Calculated properties

HfSiC₂ in P6₃mc, ε_biax = +0.5% in the (0001) plane by DFT-PBE => ε⊥ (normal to the (0001) plane) -0.259 %